With ωB97M-V//ωB97X-D3(BJ), we obtain for SiCl₃(NH₂) → SiCl₃ + NH₂ (gas phase) (remark: not checked against measurements) a bond dissociation energy at 0 K of 4.74 eV.
With r2SCAN-D4//ωB97X-D3(BJ), we obtain for the gas-phase dissociation ZrCpH2 → ZrCpH + H (remark: not checked against measurements) a bond dissociation energy at 0 K of 2.86 eV.
With r2SCAN-D4//ωB97X-D3(BJ), we obtain for the gas-phase dissociation nPrNH2 → CH3CH2CHNH2 + H (parent molecule: propylamine) (remark: not checked against measurements) a bond dissociation energy at 0 K of 3.64 eV.
With ωB97M-V//ωB97X-D3(BJ), we obtain for the gas-phase dissociation AlMe(NH2) → Al(NH2) + CH3 (remark: not checked against measurements) a bond dissociation energy at 0 K of 1.53 eV.
Calculations on the vapor-phase elimination of atomic O from HfO₂ to give HfO with r2SCAN-D4//ωB97X-D3(BJ) (remark: not checked against measurements) yield a bond dissociation energy at 0 K of 6.01 eV.
With B2GP-PLYP-D3(BJ)//ωB97X-D3(BJ), we obtain for the gas-phase dissociation TaO(OMe)3 → Ta(OMe)3 + O (remark: not checked against measurements) a bond dissociation energy at 0 K of 7.98 eV.
With CCSD(T)//ωB97X-D3(BJ), we obtain for Al(GeH₃)Cl₂ → AlCl₂ + GeH₃ (gas phase) (remark: not checked against measurements) a bond dissociation energy at 0 K of 2.99 eV.
Calculations on the gas-phase dissociation WCp(CO)2 → WCp(CO) + CO with PBE0-D3(BJ)//ωB97X-D3(BJ) (remark: not checked against measurements; a ground state's spin is unsure) yield a bond dissociation energy at 0 K of 2.62 eV.
With ωB97M-V//ωB97X-D3(BJ), we obtain for the gas-phase dissociation InF3(thf) → InF2(thf) + F (thf: tetrahydrofuran) (remark: not checked against measurements) a bond dissociation energy at 0 K of 4.74 eV.
Calculations on the gas-phase dissociation 1-C4F8 → CF2CFCF2CF2 + F (parent molecule: octafluoro-1-butene) with ωB97M-V//ωB97X-D3(BJ) (remark: not checked against measurements) yield a bond dissociation energy at 0 K of 5.38 eV.
With ωB97M-V//ωB97X-D3(BJ), we obtain for the vapor-phase elimination of atomic H from SiH₃(NH₂) to give SiH₂(NH₂) (remark: not checked against measurements) a bond dissociation energy at 0 K of 3.86 eV.
With PBE0-D3(BJ)//ωB97X-D3(BJ), we obtain for the gas-phase dissociation TiH2F2 → TiH2F + F (remark: not checked against measurements) a bond dissociation energy at 0 K of 5.97 eV.
With PBE0-D3(BJ)//ωB97X-D3(BJ), we obtain for the gas-phase dissociation TiCl3(OSiMe3) → TiCl2(OSiMe3) + Cl (remark: not checked against measurements) a bond dissociation energy at 0 K of 3.97 eV.
Calculations on Mo(CO)₂(PF₃) → Mo(CO)₂ + PF₃ (gas phase) with B2GP-PLYP-D3(BJ)//ωB97X-D3(BJ) (remark: not checked against measurements; a ground state's spin is unsure) yield a bond dissociation energy at 0 K of 2.69 eV.
Calculations on the vapor-phase elimination of atomic F from C₅F₁₂ to give CF₃CF₂CFCF₂CF₃ (parent molecule: perfluoropentane) with PBE0-D3(BJ)//ωB97X-D3(BJ) (remark: not checked against measurements) yield a bond dissociation energy at 0 K of 4.61 eV.
Calculations on the vapor-phase elimination of atomic O from ReOCl₂ to give ReCl₂ with B2GP-PLYP-D3(BJ)//ωB97X-D3(BJ) (remark: not checked against measurements) yield a bond dissociation energy at 0 K of 6.82 eV.
Calculations on the vapor-phase elimination of atomic F from RhOF₂ to give RhOF with B2GP-PLYP-D3(BJ)//ωB97X-D3(BJ) (remark: not checked against measurements) yield a bond dissociation energy at 0 K of 3.50 eV.
With PBE0-D3(BJ)//ωB97X-D3(BJ), we obtain for the gas-phase dissociation TiCl2(NMe2)2 → TiCl2(NMe2) + NMe2 (remark: not checked against measurements) a bond dissociation energy at 0 K of 3.04 eV.
Calculations on the gas-phase dissociation GeMe(OH)2 → GeMe(OH) + OH with PBE0-D3(BJ)//ωB97X-D3(BJ) (remark: not checked against measurements) yield a bond dissociation energy at 0 K of 2.74 eV.
With ωB97M-V//ωB97X-D3(BJ), we obtain for ZnCl(NH₂) → ZnCl + NH₂ (gas phase) (remark: not checked against measurements) a bond dissociation energy at 0 K of 3.51 eV.
With r2SCAN-D4//ωB97X-D3(BJ), we obtain for the reaction SiS(g) → Si(g) + S(g) (remark: not checked against measurements) a bond dissociation energy at 0 K of 6.24 eV.
Calculations on the vapor-phase elimination of atomic Cl from WCl₄ to give WCl₃ with r2SCAN-D4//ωB97X-D3(BJ) (remark: not checked against measurements) yield a bond dissociation energy at 0 K of 4.02 eV.
With CCSD(T)//ωB97X-D3(BJ), we obtain for the dissociation of gaseous Ge(OH) into Ge and OH (remark: not checked against measurements; an atom's spin-orbit lowering may be too small) a bond dissociation energy at 0 K of 4.21 eV.
With PBE0-D3(BJ)//ωB97X-D3(BJ), we obtain for Al(NCO)₃ → Al(NCO)₂ + NCO (gas phase) (remark: not checked against measurements) a bond dissociation energy at 0 K of 5.17 eV.